Computed values

Task: estimate the HSE06 on r2SCAN geometries result for an O atom (bonded to 3 In; to 4 In without the defect; 3.06 Å from the defect) at an O vacancy with one H 3.7 Å away (charge -1; as H on metal; the missing O was bonded to 2 In and 1 Ga; the metals nearest to the vacant site are In at 2.0 Å, In at 2.0 Å, In at 3.4 Å, In at 3.4 Å and In at 3.5 Å) in amorphous In-Ga-O with In:Ga = 3:1 (remark: such values missed their lab check; a learned potential made the glass; metals trap two of the electrons, and in HSE06 such forms are almost never as stable as charge +1).
Answer: ¹⁷O quadrupolar coupling constant C_Q 4.75 MHz

Task: estimate the HSE06 on r2SCAN geometries result for an O atom (bonded to 3 In and 1 Zn; 2.71 Å from the defect) at an O vacancy holding one H (charge -1; as H on metal; the missing O was bonded to 2 In and 2 Zn; nearest metals Zn at 2.1 Å, Zn at 2.2 Å, In at 2.5 Å, In at 2.5 Å and In at 3.2 Å) in amorphous In-Zn oxide (In:Zn = 2:1) (remark: such values missed their lab check; a learned potential made the glass; the structure isn't a minimum in HSE06; it may ionize in a larger cell; metals trap two of the electrons, and in HSE06 such forms are almost never as stable as charge +1; includes a lasting rearrangement of the glass).
Answer: ¹⁷O quadrupolar coupling constant C_Q -1.89 MHz

Q: What does HSE06 on r2SCAN geometries give for an O atom (neighbours Ga at 1.95 Å (which has 5 O), Ga at 1.99 Å (6 O), In at 2.13 Å (6 O), Ga at 2.34 Å (5 O); 2.4 Å from the defect) at interstitial H (charge -1; as H on metal; nearest metals Ga at 1.7 Å, Ga at 1.9 Å, In at 3.3 Å, Ga at 3.4 Å and Ga at 3.4 Å) in amorphous In-Ga-O with In:Ga = 1:2 (remark: such values missed their lab check; a learned potential made the glass; usually not the lowest form at this charge)?
A: The ¹⁷O quadrupolar coupling constant C_Q is 1.74 MHz and the asymmetry parameter η of the electric field gradient tensor is 0.60.

Q: What does HSE06 on r2SCAN geometries give for an O atom (bonded to 3 Ga; 3.64 Å from the defect) at an O vacancy holding one H (charge -1; as H on metal; the missing O was bonded to 1 In, 1 Ga and 1 Zn; nearest metals Ga at 1.8 Å, Zn at 2.1 Å, In at 2.6 Å, Zn at 3.0 Å and Ga at 3.2 Å) in amorphous multicomponent oxide with In, Ga and Zn cations in a mole ratio of 1:2:1 (remark: such values missed their lab check; a learned potential made the glass; it may ionize in a larger cell; metals trap two of the electrons, and in HSE06 such forms are almost never as stable as charge +1)?
A: The ¹⁷O quadrupolar coupling constant C_Q is 5.54 MHz.